Calculated properties

orthorhombic Sr2CdAu (space group #38) (on the lattice of Sr2MgAu) was studied in MS-B86bl, where its density of electronic states g(E) within roughly 0.2 eV on either side of the Fermi level equals 0.683 states/eV per atom and its ⟨vF⟩ equals 4.407 10⁵ m/s.

Within LDA (VWN), hexagonal YCuGe (space group #186) (on the lattice of YAuGe) is found to have a density of electronic states g(E) within roughly 0.2 eV on either side of the Fermi level of 0.167 states/eV per atom.

Within rSCAN, rhombohedral Sc2RhZn3 (space group #166) is found to have a density of electronic states g(E) within roughly 0.2 eV on either side of the Fermi level of 0.704 states/eV per atom.

tetragonal Pd4PtAg4 (space group #139) (-1% uniaxial strain along [001]) was studied in hybrid DFT (HSE06), where its density of electronic states g(E) within roughly 0.2 eV on either side of the Fermi level equals 0.349 states/eV per atom, its E(ε) − E(0) equals 0.170 meV/atom and its uniaxial tensile stress (negative in compression) equals -0.559 GPa.

Within TASK, trigonal RbLiZnF6 (space group #149) (remark: doubtful: a missing or small moment may come from starting with too little spin, or none) is found to have a density of electronic states g(E) within roughly 0.2 eV on either side of the Fermi level of 1.194 states/eV per atom.

Within DFT (PBEsol), Mg2ScPd2 (space group C2/m) (+0.8% uniaxial strain along [001]) is found to have a density of electronic states g(E) within roughly 0.2 eV on either side of the Fermi level of 0.489 states/eV per atom, an E(ε) − E(0) of 0.163 meV/atom and a uniaxial tensile stress (negative in compression) of 0.069 GPa.

Within PBEsol+SOC, trigonal Fe2Zn3 (space group #164) is found to have a density of electronic states g(E) within roughly 0.2 eV on either side of the Fermi level of 0.749 states/eV per atom, a highest spin moment of any atom of 2.155 μB and a maximum on-site orbital magnetic moment (absolute value) of 0.066 μB.

AgCu2InS4 (space group I-42m) was studied in HSE12s, where its density of electronic states g(E) within roughly 0.2 eV on either side of the Fermi level equals 0.582 states/eV per atom.

Within DFT (PBEsol), α-VIr (space group #65) is found to have a density of electronic states g(E) within roughly 0.2 eV on either side of the Fermi level of 0.669 states/eV per atom and a ⟨vF⟩ of 2.810 10⁵ m/s.

Within rev-vdW-DF2, monoclinic Ta5W (space group #12) is found to have a density of electronic states g(E) within roughly 0.2 eV on either side of the Fermi level of 1.140 states/eV per atom.

orthorhombic CrIr5 (space group #65) was studied in r2SCAN+rVV10, where its density of electronic states g(E) within roughly 0.2 eV on either side of the Fermi level equals 0.715 states/eV per atom, its spin polarization around the Fermi energy equals 23.09 % and its highest spin moment of any atom equals 2.279 μB.

Within SCAN, D03-ordered Fe3Al (+2% biaxial strain in the (001) plane) is found to have a density of electronic states g(E) within roughly 0.2 eV on either side of the Fermi level of 0.585 states/eV per atom, a ⟨vF⟩ of 4.078 10⁵ m/s, a spin polarization around the Fermi energy of -38.41 %, a highest spin moment of any atom of 2.506 μB, an E(ε) − E(0) of -14.63 meV/atom and an average in-plane stress (σxx + σyy)/2 (tensile > 0) of -3.149 GPa. In experiments on unstrained Fe3Al (Fm-3m), the ordered moment is 1.46 μB (for Fe, Fe II site, average).

hexagonal NiSn (space group #194) (+1.5% uniaxial strain along [0001], other dimensions held) was studied in DFT (r2SCAN), where its density of electronic states g(E) within roughly 0.2 eV on either side of the Fermi level equals 0.512 states/eV per atom, its ⟨vF⟩ equals 7.157 10⁵ m/s, its E(ε) − E(0) equals 2.285 meV/atom and its uniaxial tensile stress (negative in compression) equals 2.832 GPa.

hexagonal MgGa2 (space group #191) was studied in vdW-DF3-opt2, where its density of electronic states g(E) within roughly 0.2 eV on either side of the Fermi level equals 0.320 states/eV per atom and its ⟨vF⟩ equals 12.67 10⁵ m/s.

Within vdW-DF-cx, rhombohedral Y3C (space group #167) (on the lattice of Y3O) is found to have a density of electronic states g(E) within roughly 0.2 eV on either side of the Fermi level of 1.289 states/eV per atom.

Within DFT (LDA), monoclinic CuInSb (space group #11) is found to have a density of electronic states g(E) within roughly 0.2 eV on either side of the Fermi level of 0.400 states/eV per atom.

orthorhombic Mo2PtAg (space group #25) was studied in LAK, where its density of electronic states g(E) within roughly 0.2 eV on either side of the Fermi level equals 0.505 states/eV per atom and its ⟨vF⟩ equals 4.517 10⁵ m/s.

trigonal Ti3S3Se2Te (space group #156) was studied in DFT (LDA), where its density of electronic states g(E) within roughly 0.2 eV on either side of the Fermi level equals 0.746 states/eV per atom.

Within DFT (r2SCAN), SrLiSi (space group P63/mmc) (remark: doubtful) is found to have a density of electronic states g(E) within roughly 0.2 eV on either side of the Fermi level of 1.091 states/eV per atom.

trigonal CaScCu2Ga2 (space group #164) was studied in DFT (PBEsol), where its density of electronic states g(E) within roughly 0.2 eV on either side of the Fermi level equals 0.462 states/eV per atom, its modulus of rigidity (Hill average) equals 47.30 GPa, its VRH-averaged elastic modulus E equals 116.5 GPa, its elastic stiffness c11 equals 182.9 GPa, its elastic stiffness c12 equals 55.86 GPa and its elastic stiffness c13 equals 25.38 GPa.

Within DFT (PBEsol), tetragonal Hf4Pd (space group #139) is found to have a density of electronic states g(E) within roughly 0.2 eV on either side of the Fermi level of 1.054 states/eV per atom, a modulus of rigidity (Hill average) of 47.60 GPa, a VRH-averaged elastic modulus E of 126.5 GPa, an elastic stiffness c11 of 200.3 GPa, an elastic stiffness c12 of 75.08 GPa and an elastic stiffness c13 of 109.3 GPa.

CuPt-ordered Ga2AsSb (space group #160) (+1.5% biaxial strain in the (0001) plane) was studied in DFT (LDA), where its density of electronic states g(E) within roughly 0.2 eV on either side of the Fermi level equals 0.036 states/eV per atom, its E(ε) − E(0) equals 4.849 meV/atom and its average in-plane stress (σxx + σyy)/2 (tensile > 0) equals 1.974 GPa.

Within BEEF-vdW, orthorhombic NbB2 (space group #59) (on the lattice of WB2) is found to have a density of electronic states g(E) within roughly 0.2 eV on either side of the Fermi level of 0.601 states/eV per atom.

η-AuSn4 (space group Ccce) (-0.8% uniaxial strain along [001]) was studied in rMS-RPBEl, where its density of electronic states g(E) within roughly 0.2 eV on either side of the Fermi level equals 0.434 states/eV per atom.

rhombohedral Nb2Co3Cu (space group #166) was studied in DFT (r2SCAN) (remark: doubtful: the cells may be in different spin or electronic states, so their differences needn't come from the stated change), where its density of electronic states g(E) within roughly 0.2 eV on either side of the Fermi level equals 1.228 states/eV per atom, its modulus of rigidity (Hill average) equals 109.6 GPa, its VRH-averaged elastic modulus E equals 284.8 GPa, its elastic stiffness c11 equals 406.3 GPa, its elastic stiffness c12 equals 149.6 GPa and its elastic stiffness c13 equals 155.1 GPa.

Within DFT (r2SCAN), orthorhombic ZrVW2N2 (space group #38) (on the lattice of ZrTiW2N2) is found to have a density of electronic states g(E) within roughly 0.2 eV on either side of the Fermi level of 0.619 states/eV per atom, an unscreened plasma energy averaged over polarisation directions of 3.590 eV and a directionally averaged resistivity–mean free path product of 13.06 10⁻¹⁶ Ω m².

Within r2SCAN+D3(BJ), 1T-ZrTe2 (space group #164) (+4.5% uniaxial strain along [1-100]) is found to have a density of electronic states g(E) within roughly 0.2 eV on either side of the Fermi level of 0.186 states/eV per atom, a ⟨vF⟩ of 3.488 10⁵ m/s, an E(ε) − E(0) of 12.75 meV/atom and a uniaxial tensile stress (negative in compression) of 2.982 GPa.

Within r2SCAN-L, tetragonal BaPdZn3 (space group #107) is found to have a density of electronic states g(E) within roughly 0.2 eV on either side of the Fermi level of 0.539 states/eV per atom.

Within DFT (LDA), TiRuGe (space group P-6m2) is found to have a density of electronic states g(E) within roughly 0.2 eV on either side of the Fermi level of 0.920 states/eV per atom, a ⟨vF⟩ of 3.447 10⁵ m/s, an unscreened plasma energy averaged over polarisation directions of 4.896 eV, an intraband plasma energy for polarisation parallel to the basal plane of 4.932 eV, a Drude ħω_p (c-axis component) of 4.824 eV and a directionally averaged resistivity–mean free path product of 8.563 10⁻¹⁶ Ω m².

Hf3W3Ge2Si (space group P-62m) (on the lattice of Ti3W3Ge2Si) was studied in SCAN, where its density of electronic states g(E) within roughly 0.2 eV on either side of the Fermi level equals 0.793 states/eV per atom.

Within rev-vdW-DF2, orthorhombic Ta2ZrMoP4 (space group #25) (on the lattice of Ta2NbMoP4) is found to have a density of electronic states g(E) within roughly 0.2 eV on either side of the Fermi level of 0.272 states/eV per atom.

Within DFT (LDA), monoclinic Si3C (space group #12) (+1.5% biaxial strain in the (001) plane) is found to have a density of electronic states g(E) within roughly 0.2 eV on either side of the Fermi level of 0.258 states/eV per atom, an E(ε) − E(0) of 2.521 meV/atom and an average in-plane stress (σxx + σyy)/2 (tensile > 0) of 1.893 GPa.